crystal	space group	system	method	result
Cs2CaCl2I2	I4/mmm	+3% uniaxial strain along [100], other dimensions held	r2SCAN+D3(BJ)-ATM+SOC	strain energy per atom 4.142 meV/atom; uniaxial stress (+ tensile, − compressive) 1.035 GPa
AlAs2Ga2P	No. 119	[100] axis strained uniaxially by +3%	DFT (LDA)	strain energy per atom 7.119 meV/atom; uniaxial stress (+ tensile, − compressive) 3.500 GPa
Li2O	Fm-3m	+4.5% shear strain between [001] and [110]	PET-OMat-S+D3(BJ) (machine-learned potential)	strain energy per atom 3.415 meV/atom; shearing stress (τ) 3.173 GPa
3C-SiC	F-43m	+0.5% biaxial strain in the (110) plane	DFT (r2SCAN)	strain energy per atom 0.939 meV/atom; mean in-plane normal stress in the tension-positive convention 2.893 GPa
4H-silver	-	+1% isotropic strain within the (0001) plane	PET-OMAD-S (machine-learned potential)	strain energy per atom 1.662 meV/atom; mean in-plane normal stress in the tension-positive convention 1.527 GPa
orthorhombic yttrium indium oxide	-	+0.75% shear, axes [001] and [010]	DFT (r2SCAN)	strain energy per atom 0.116 meV/atom; shearing stress (τ) 0.384 GPa
CuN2P	No. 122	under uniaxial strain of +2.4% in the [001] direction, other dimensions fixed	DFT-PBEsol	strain energy per atom 5.697 meV/atom; uniaxial stress (+ tensile, − compressive) 8.306 GPa
O3-lithium cobalt oxide	-	[1-100] axis strained uniaxially by +1.2%	PET-MAD-S 1.6+D3(BJ) (machine-learned potential)	strain energy per atom 1.091 meV/atom; uniaxial stress (+ tensile, − compressive) 3.765 GPa
AgF2H	No. 194	+3% shear, axes [1-100] and [0001]	DFT (r2SCAN)	strain energy per atom 0.089 meV/atom; shearing stress (τ) 0.069 GPa
Co2Cu2NiPt	No. 123	-1% isotropic strain within the (001) plane	SevenNet-l3i5 (machine-learned potential)	strain energy per atom 1.126 meV/atom; mean in-plane normal stress in the tension-positive convention -1.490 GPa
O8Ta2W	No. 8	+1.5% isotropic strain within the (001) plane	DFT-PBEsol	strain energy per atom 10.33 meV/atom; mean in-plane normal stress in the tension-positive convention 7.944 GPa
Cd5Hg2S6Se	No. 44	under uniaxial strain of +2% in the [100] direction, other dimensions fixed	DFT-PBEsol	strain energy per atom 2.751 meV/atom; uniaxial stress (+ tensile, − compressive) 1.725 GPa